Calculated properties

In2SiGeO6 in P31m | HLE16 | orientationally averaged electronic relative permittivity ε_r,∞ 3.297 | long-wavelength index of refraction (isotropic average) 1.816 | refractive index difference n_e − n_o 0.062